## gaseous W(NtBu)2(NMe2), name: bis(tert-butylimido)(dimethylamido)tungsten
ωB97X-D3(BJ) results
minimum W–N distance between central atom and ligand: 1.758 Å
longest center-to-ligand W–N distance: 1.959 Å
smallest ∠(N–W–N): 117 deg
θ_max(N–W–N): 118 deg

## gaseous W(NtBu)2(NMe2)⁻, singlet, anion of: bis(tert-butylimido)(dimethylamido)tungsten
ωB97X-D3(BJ) results
minimum W–N distance between central atom and ligand: 1.779 Å
longest center-to-ligand W–N distance: 1.990 Å
smallest ∠(N–W–N): 119 deg
θ_max(N–W–N): 121 deg